| Crystal | Space group | Case | Functional | Remark | Result | measured |
|---|---|---|---|---|---|---|
| ordered TaAs0.5P0.5 | Imm2 | uniaxial [100] strain of +2.25% | PBE | - | V/N 17 Å^3/atom | - |
| cubic lanthanum aluminate | Pm-3m | (111) in-plane biaxial strain of +1.2% | rSCAN | - | direction-averaged hole mass m_h (harmonic mean) 0.925 m_e | - |
| Mn4N (tetramanganese nitride) | Pm-3m | - | SevenNet-0 (machine-learned potential) | - | enthalpy of formation -0.1 eV per atom | formation enthalpy -30.3 kcal/mol, or -0.263 eV/atom (298 K) |
| ordered Sn0.5Si1.5GeC | P3m1 | (0001) in-plane biaxial strain of -2% | LDA | - | V/N 16 Å^3/atom | - |
| Co3PdSi4 | R3 | - | r2SCAN | - | electronic DOS in a window of about ±0.2 eV centered on the Fermi energy 0.409 states/eV per atom | - |
| CdPbAs2 | P-4m2 | at 4 GPa | PBEsol | - | V/N 27 Å^3/atom | - |
| Cd2AsH | P4/mmm | - | PET-OMAD-S (machine-learned potential) | without LO-TO splitting | ω_max(Γ) 591 cm^-1 | - |
| CoAgAl2 | P4/mmm | moments aligned ferromagnetically | PBEsol | - | V/N 14 Å^3/atom | - |
| Mn5Pd10In4Sb | R-3m | - | PBE | - | V/N 17 Å^3/atom | - |
| ordered W0.5Mo0.5STe | - | nanosheet, +4.8% in-plane biaxial strain | GLLB-SC | - | CBM effective mass 0.35 m_e | - |
| PbSiF6 (lead fluorosilicate) | R-3 | (10-10) in-plane biaxial strain of +0.5% | PBEsol | - | V/N 13 Å^3/atom | - |
| VFe3N | Pm-3m | - | MACE-MPA-0 (machine-learned potential) | without LO-TO splitting | ω_max(Γ) 525 cm^-1 | - |
| W2MoS6 | P3m1 | +3% biaxial strain in the (0001) plane, other dimensions held | LDA | - | strain-induced change in total energy 27.64 meV/atom; average in-plane stress (tensile positive) 8.495 GPa | - |
| K2ScBO4 | F-43m | - | r2SCAN | - | unit-cell parameter a 7.846 Å; crystal density 2.722 g/cm³; mean nearest-neighbor separation 1.976 Å | - |
| ordered In1.5Ga0.5NAs | P-4m2 | - | PBEsol | without LO-TO splitting | ω_max(Γ) 450 cm^-1 | - |
| VTaC2 | P-6m2 | - | PBEsol | - | electronic DOS in a window of about ±0.2 eV centered on the Fermi energy 0.569 states/eV per atom; Fermi-surface average of v_F 4.474 10⁵ m/s | - |